Task: estimate the r2SCAN meta-GGA result for the (33$\bar{6}$1) twin boundary of MoP with the WC structure.
Answer: minimum Mo-Mo distance 2.69 Å, d$_{min}$(Mo-P) 2.27 Å and minimum P-P distance 2.41 Å